{"formula": "ordered Mg₀.₂₅Cd₀.₂₅Hg₀.₅Te", "sg": "P4̄2m", "xc": "DFT (PBEsol)", "volume per atom [A^3/atom]": 34.1}